Calculated properties

compound	space group	system	method	remark	energy of formation [eV]
Sc$_{5}$YN$_{6}$	P$\bar{3}$m1	neutral point defect V$_{\mathrm{N}}$ (site 2 of 3), supercell size: 36 atoms, reference: pure elements	r2SCAN meta-GGA	-	3.76
GST-124	R$\bar{3}$m	neutral point defect V$_{\mathrm{Te}}$ (next to 3 Sb and 3 Te), supercell size: 28 atoms, reference: pure elements	r2SCAN+SOC	doubtful: it includes the strain energy of another functional's geometry	0.20
cubic BZO	-	neutral point defect Zr$_{\mathrm{Ba}}$, supercell size: 40 atoms, reference: pure elements	DFT (PBE)	-	3.81
Pt7PdGeSi7	Pm	neutral Si vacancy (site 4 of 7), 32-atom cell, from the pure elements	DFT (PBEsol)	-	1.19